Simulation summary

Si at the Σ5 (210)[001] symmetric tilt grain boundary in fcc Rh, substituting for Rh 1.2 Å from the boundary plane, one solute atom per 0.81 nm² by r2SCAN (remark: this method missed its lab check) → energy change on moving the solute from a substitutional site in bulk Rh to the segregation site -0.92 eV
Ru at the Rh(111)/α-quartz SiO2(0001) coincidence interface with O-terminated SiO2, areal solute density 1/0.81 nm⁻², commensurate 13:4 surface cells, θ = 13.9°, ε(SiO2) = -1.5%, -1.5% by r2SCAN (remark: not checked against measurements; an idealized interface, with no sites tried inside the SiO2) → lowest segregation energy, referenced to a substitutional site in bulk Rh (negative values favour segregation) -0.24 eV
P at the Rh(111)/TiN(111) coincidence interface with Ti-terminated TiN, substituting for Rh 1.0 Å from the interface plane, one solute atom per 1.00 nm², matched at 16:13 surface cells, rotated by 13.9°, TiN strained by -0.4% and -0.4% by r2SCAN (remark: not checked against measurements; an idealized interface, with no sites tried inside the TiN) → energy change on moving the solute from a substitutional site in bulk Rh to the segregation site -0.14 eV